Calculated properties

Formula	Symmetry	Theory	Result
Na2U3Se8	C2/m	r²SCAN+rVV10	E_above_hull 86 meV atom⁻¹; cohesive energy 4.56 eV/atom; ρ 5.80 g cm⁻³; ΔHf (incl. SOC) -1.356 eV/atom
bismuth iron oxide (BiFeO3)	R3m	r²SCAN+U	B/G 3.07; longitudinal elastic wave velocity (vl) 4.30 km/s; shear sound velocity 2.05 km/s; average speed of sound 2.30 km/s; Debye temperature TD 292 K; κ_min 0.85 W/mK
spinel zinc rhodate	-	r²SCAN with spin–orbit coupling	valence-band spin splitting Δv 0.00 meV; VB spin-splitting coefficient α 0.00 eV Å; spin-orbit-induced spin splitting in the conduction band 0.00 meV; linear spin-splitting coefficient of the conduction band 0.00 eV Å
TlGdSiSe4	P21	r²SCAN+rVV10 shifted to the HSE06 gap	absorption threshold for vertical transitions at α = 1 μm⁻¹ 2.93 eV; computed absorption onset relative to the band gap 0.16 eV; absorption threshold for vertical transitions at α = 10 μm⁻¹ 3.41 eV; linear absorption coefficient (direct transitions, 589 nm) 0.00 per μm; η_max of an ideal 0.5 μm thick solar cell (direct transitions only) 5.3 %